{"formula": "bare amorphous Al2O3", "case": "MoCl5 adsorbed on a full inhibitor layer of (dimethylamino)trimethylsilane (bound by SiMe3(NMe2) → SiC4H12N* + CH3*; 0.9 per nm²), 1.11 nm² cell, gas at 10 Pa", "xc": "transition-state theory on rev-vdW-DF2//r2SCAN+rVV10", "remark": "not checked against measurements; one patch of a glass that a learned potential made; with estimated vibrations", "log10 of the equilibrium fractional coverage by the intact molecule, ignoring reactions (400 °C)": -5.3}
{"formula": "hydroxylated monoclinic ZrO2(-111), with 4.5 bridging OH per nm²", "case": "MoO2Cl2 adsorbed on a full inhibitor layer of butylphosphonic acid (bound by BuPO3H2 + OH* → PC4H10O3* + H2O; 4.5 per nm²), 1.33 nm² cell, gas at 10 Pa", "xc": "transition-state theory on optB88-vdW//r2SCAN+rVV10", "remark": "not checked against measurements; the reference layer relaxed to a lower form; with estimated vibrations", "log10 of the equilibrium fractional coverage by the intact molecule, ignoring reactions (400 °C)": -8.5}
{"formula": "amorphous SiO2 with 4.1×10¹⁴ OH/cm²", "case": "HfCl4 adsorbed on a full inhibitor layer of acetic acid (bound by AcOH + OH* → C2H3O2* + H2O; 3.4 per nm²), 1.45 nm² periodic slab, gas held at 10 Pa", "xc": "transition-state theory on HSE06-D3(BJ)//r2SCAN+rVV10", "remark": "not checked against measurements; one patch of a glass that a learned potential made; the slab has a lower form; with estimated vibrations", "log10 of the equilibrium fractional coverage by the intact molecule, ignoring reactions (250 °C)": -0.6}
{"formula": "a-Si3N4 slab terminated by NH2 (4.3 nm⁻²) and NH (4.3 nm⁻²)", "case": "tetraisopropoxohafnium adsorbed, 2.33 nm² periodic slab, gas held at 10 Pa", "xc": "transition-state theory on optB88-vdW//r2SCAN+rVV10", "remark": "not checked against measurements; one patch of a glass that a learned potential made; the slab has a lower form", "log10 of the equilibrium fractional coverage by the intact molecule, ignoring reactions (250 °C)": -0.1}
{"formula": "bare Ru(0001) slab", "case": "Hf(NO3)4 adsorbed on a full inhibitor layer of bis(dimethylamino)dimethylsilane (bound by SiMe2(NMe2)2 → SiC6H17N2* + ½ H2; 1.9 per nm²), 1.57 nm² periodic slab, gas held at 10 Pa", "xc": "transition-state theory on optB88-vdW//r2SCAN+rVV10", "remark": "not checked against measurements; the inhibitors move aside, over an unknown barrier; with estimated vibrations", "log10 of the equilibrium fractional coverage by the intact molecule, ignoring reactions (250 °C)": 0.0}
{"formula": "amorphous HfO2 with 6.7 OH per nm²", "case": "(cyclopentadienyl)tris(dimethylamido)hafnium adsorbed on a full inhibitor layer of butanoic acid (bound by nPrCOOH + OH* → C4H7O2* + H2O; 5.0 per nm²), less one molecule per cell,, 1.19 nm² cell, gas at 10 Pa", "xc": "transition-state theory on rev-vdW-DF2//r2SCAN+rVV10", "remark": "not checked against measurements; one patch of a glass that a learned potential made; with estimated vibrations", "log10 of the equilibrium fractional coverage by the intact molecule, ignoring reactions (250 °C)": -8.3}
{"formula": "bare Mo(110) slab", "case": "bis(ethylbenzene)molybdenum adsorbed on a full inhibitor layer of acetic acid (bound by AcOH → C2H3O* + O* + ½ H2; 3.9 per nm²), less one molecule per cell,, 1.54 nm² periodic slab, gas held at 10 Pa", "xc": "transition-state theory on rev-vdW-DF2//r2SCAN+rVV10", "remark": "not checked against measurements; the adsorbed precursor is ionized, so this holds only at about one per cell; with estimated vibrations", "log10 of the equilibrium fractional coverage by the intact molecule, ignoring reactions (250 °C)": -1.1}
{"formula": "bare W(110) slab", "case": "(cyclopentadienyl)tris(dimethylamido)hafnium adsorbed on a full inhibitor layer of octylphosphonic acid (bound by OctPO3H2 → PC8H18O3* + ½ H2; 5.4 per nm²), less one molecule per cell,, 1.48 nm² periodic slab, gas held at 10 Pa", "xc": "transition-state theory on r2SCAN+rVV10", "remark": "not checked against measurements; the reference layer relaxed to a lower form; with estimated vibrations", "log10 of the equilibrium fractional coverage by the intact molecule, ignoring reactions (250 °C)": -9.6}
{"formula": "bare Cu(111) slab", "case": "(cyclopentadienyl)tris(dimethylamido)hafnium adsorbed on a full inhibitor layer of benzenethiol (bound by PhSH → C6H5S* + ½ H2; 5.4 per nm²), less one molecule per cell,, 1.48 nm² periodic slab, gas held at 10 Pa", "xc": "transition-state theory on optB88-vdW//r2SCAN+rVV10", "remark": "not checked against measurements; with estimated vibrations", "log10 of the equilibrium fractional coverage by the intact molecule, ignoring reactions (250 °C)": -7.8}
{"formula": "clean (100) surface of TiN", "case": "bis(ethylcyclopentadienyl)ruthenium adsorbed on a full inhibitor layer of aniline (bound by aniline → C6H6N* + ½ H2; 4.5 per nm²), 1.78 nm² periodic slab, gas held at 10 Pa", "xc": "transition-state theory on r2SCAN+rVV10", "remark": "not checked against measurements; with estimated vibrations", "log10 of the equilibrium fractional coverage by the intact molecule, ignoring reactions (250 °C)": -9.5}
{"formula": "Cu2O(100) with bridging OH at an areal density of 5.6/nm², standing in for copper's native oxide", "case": "HfCl4 adsorbed on a full inhibitor layer of aniline (bound by aniline + OH* → C6H6N* + H2O; 4.2 per nm²), less one molecule per cell,, 1.43 nm² periodic slab, gas held at 10 Pa", "xc": "transition-state theory on HSE06-D3(BJ)//r2SCAN+rVV10", "remark": "not checked against measurements; with estimated vibrations", "log10 of the equilibrium fractional coverage by the intact molecule, ignoring reactions (250 °C)": -0.1}
{"formula": "AlN(0001) with 3/4 ML NH2 and 1/4 ML NH3 on the top-layer Al atoms", "case": "RuO4 adsorbed, 1.00 nm² periodic slab, gas held at 10 Pa", "xc": "transition-state theory on r2SCAN+rVV10", "remark": "not checked against measurements; the polar slab has an unscreened field", "log10 of the equilibrium fractional coverage by the intact molecule, ignoring reactions (250 °C)": -7.1}